{"compound": "4H-SiC", "space_group": "P63mc", "system": "Sc on Si's site next to Si on C's site, 4H polytype, charge 0, spin 1/2, on the quasi-cubic site of C and the quasi-cubic site of Si, about C3v symmetry, nucleus: Si with 4 C at 1.88 to 1.96 Å, 6.77 Å from the atom with the most spin", "method": "PBEsol on HSE06 geometries", "local spin population from Voronoi analysis [electrons]": 0.007}
{"compound": "cubic Y2O3", "space_group": "Ia-3", "system": "interstitial H next to interstitial H, charge -1, spin 1/2, about C3 symmetry, nucleus: Y with 6 O at 2.27 to 2.31 Å, 4.36 Å from the atom with the most spin, mean of 3 alike", "method": "PBEsol on HSE06 geometries", "remark": "this charge is never the stable one", "local spin population from Voronoi analysis [electrons]": 0.003}
{"compound": "BN", "space_group": "F-43m", "system": "Co on B's site, charge -1, spin 3/2, about Td symmetry, nucleus: Co with 4 N at 1.82 Å, part of the defect and with the most spin", "method": "PBEsol on HSE06 geometries", "local spin population from Voronoi analysis [electrons]": 2.081}
{"compound": "monoclinic HfO2", "space_group": "P21/c", "system": "Ta on Hf's site next to Zr on Hf's site, charge 0, spin 1/2, about C1 symmetry, nucleus: Ta with 7 O at 2.01 to 2.23 Å, part of the defect and with the most spin", "method": "HSE06", "local spin population from Voronoi analysis [electrons]": 0.683, "s-projected spin magnetization within the atom's PAW sphere [electrons]": 0.079, "net p-electron spin within the atom's projector augmented-wave sphere [electrons]": 0.002, "N_d↑ − N_d↓ in the atom's PAW sphere [electrons]": 0.675, "f-electron spin density integrated over the atomic PAW sphere [electrons]": 0.001}
{"compound": "diamond-cubic Ge", "space_group": "Fd-3m", "system": "W on Ge's site, at the measured lattice, charge -1, spin 1/2, about D2d symmetry, nucleus: Ge with 4 Ge at 2.45 Å, 4.01 Å from the atom with the most spin, mean of 4 alike", "method": "DD-PBE0 on HSE06 geometries", "local spin population from Voronoi analysis [electrons]": 0.019}
{"compound": "beta-Si3N4", "space_group": "P63/m", "system": "Al on Si's site next to Hf on Si's site, charge 0, spin 1/2, about Cs symmetry, nucleus: Si with 4 N at 1.69 to 1.76 Å, 3.63 Å from the atom with the most spin, mean of 2 alike", "method": "HSE06", "local spin population from Voronoi analysis [electrons]": 0.000, "N_d↑ − N_d↓ in the atom's PAW sphere [electrons]": 0.001}
{"compound": "monoclinic ZrO2", "space_group": "P21/c", "system": "Os on Zr's site, charge 0, spin 1, about C1 symmetry, nucleus: Zr with 7 O at 2.04 to 2.31 Å, 3.41 Å from the atom with the most spin", "method": "DD-PBE0 on HSE06 geometries", "local spin population from Voronoi analysis [electrons]": 0.004}
{"compound": "Hf1 O4 Zr1", "space_group": "Pc", "system": "pair made of a F substitutional on O and an Al substitutional on Hf, polar orthorhombic phase, Hf and Zr in alternate (001) planes, charge -1, spin 1/2, on the O site with 2 Hf and 1 Zr at a mean 2.11 Å, about C1 symmetry, nucleus: Zr with 7 O at 2.04 to 2.30 Å, 3.55 Å from the atom with the most spin", "method": "HSE06", "local spin population from Voronoi analysis [electrons]": 0.006, "s-projected spin magnetization within the atom's PAW sphere [electrons]": 0.002, "N_d↑ − N_d↓ in the atom's PAW sphere [electrons]": 0.005}
{"compound": "B1 MgO", "system": "Pd substitutional on Mg, charge 0, spin 1, about Oh symmetry, nucleus: Pd with 6 O at 2.20 Å, part of the defect and with the most spin", "method": "r²SCAN on HSE06 geometries", "local spin population from Voronoi analysis [electrons]": 1.315}
{"compound": "tetragonal SrTiO3", "space_group": "I4/mcm", "system": "Ru substitutional on Ti, charge +2, spin 1, about C1 symmetry, nucleus: Ti with 6 O at 1.88 to 2.01 Å, 3.93 Å from the atom with the most spin", "method": "DD-PBE0 on HSE06 geometries", "remark": "some of the distortion may be the host's own", "local spin population from Voronoi analysis [electrons]": 0.001}
{"compound": "alpha-quartz SiO2", "space_group": "P3221", "system": "pair made of a Zr substitutional on Si and a Zr substitutional on Si, charge -1, spin 1/2, about C1 symmetry, nucleus: Zr with 4 O at 1.97 to 1.99 Å, part of the defect and with the most spin", "method": "PBEsol on HSE06 geometries", "remark": "a lower, rearranged state exists", "local spin population from Voronoi analysis [electrons]": 0.393}
{"compound": "2H-AlN", "system": "pair made of an O substitutional on N and a Li substitutional on Al, charge 0, spin 1/2, about Cs symmetry, nucleus: N with 3 Al at 1.82 to 1.85 Å and 1 Li at 1.92 Å, 3.31 Å from the atom with the most spin, mean of 2 alike", "method": "r²SCAN on HSE06 geometries", "local spin population from Voronoi analysis [electrons]": 0.064}
{"compound": "β-Ga2O3", "space_group": "C2/m", "system": "Be on Ga's site next to Fe on Ga's site, charge -1, spin 5/2, on the Ga site with 4 O at a mean 1.84 Å and the Ga site with 6 O at a mean 2.00 Å, about C1 symmetry, nucleus: Fe with 6 O at 1.91 to 2.26 Å, part of the defect and with the most spin", "method": "r²SCAN on HSE06 geometries", "local spin population from Voronoi analysis [electrons]": 4.177}
{"compound": "wurtzite GaN", "space_group": "P63mc", "system": "Ca on Ga's site next to Fe on Ga's site, charge 0, spin 2, about Cs symmetry, nucleus: Ga with 4 N at 1.92 to 1.96 Å, 3.25 Å from the atom with the most spin, mean of 2 alike", "method": "DD-PBE0 on HSE06 geometries", "local spin population from Voronoi analysis [electrons]": 0.018}
{"compound": "A-type La2O3", "system": "pair made of a N substitutional on O and a Ge substitutional on La, charge +1, spin 1/2, on the O site with 4 La at a mean 2.39 Å, about C1 symmetry, nucleus: La with 7 O at 2.40 to 2.75 Å, 4.98 Å from the atom with the most spin", "method": "r²SCAN on HSE06 geometries", "remark": "this charge is never the stable one", "local spin population from Voronoi analysis [electrons]": 0.006}
{"compound": "zinc-blende GaAs", "space_group": "F-43m", "system": "Hf on Ga's site, charge 0, spin 1/2, about D2 symmetry, nucleus: Ga with 4 As at 2.44 to 2.45 Å, 8.04 Å from the atom with the most spin, mean of 4 alike", "method": "HSE06", "local spin population from Voronoi analysis [electrons]": 0.002}
{"compound": "cubic InP", "space_group": "F-43m", "system": "pair made of H at an interstitial site and a P vacancy, charge +1, spin 1/2, about Cs symmetry, nucleus: P with 4 In at 2.54 to 2.56 Å, 2.56 Å from the atom with the most spin, mean of 2 alike", "method": "DD-PBE0 on HSE06 geometries", "remark": "this charge is never the stable one", "local spin population from Voronoi analysis [electrons]": 0.075}
{"compound": "Si-I", "system": "pair made of a substitutional Zn dopant and a substitutional Pt dopant, charge -1, spin 1/2, about Cs symmetry, nucleus: Si with 4 Si at 2.36 Å, 5.99 Å from the atom with the most spin, mean of 2 alike", "method": "HSE06", "remark": "sensitive to the k-mesh", "local spin population from Voronoi analysis [electrons]": 0.018, "s-projected spin magnetization within the atom's PAW sphere [electrons]": 0.002, "net p-electron spin within the atom's projector augmented-wave sphere [electrons]": 0.006}
{"compound": "C", "space_group": "Fd-3m", "system": "O on C's site next to O on C's site, charge +1, spin 1/2, about Cs symmetry, nucleus: C with 3 C at 1.47 to 1.49 Å, with the most spin", "method": "r²SCAN on HSE06 geometries", "local spin population from Voronoi analysis [electrons]": 0.644}